r²SCAN+rVV10 gives a freestanding HfO₂ membrane with (1̄11) faces and 6 cation layers, derived from the monoclinic P21/c polymorph (unpassivated, 44 Å² cell containing 2 Gd_Hf and 1 oxygen vacancy, dopants in the second cation layer from the surface) (remark: not checked against measurements; includes a move of the O vacancy to the surface) a solution energy E_sol referenced to C-type Gd₂O₃ and monoclinic HfO₂ of 0.282 eV per Gd and a Δ(E_vac,near − E_vac,far) on doping (faces near to and far from the dopants) of -0.32 eV.